BAlN₂ (P-4m2) by GW (G₀W₀@PBEsol) → theoretical direct gap Eg,dir 4.526 eV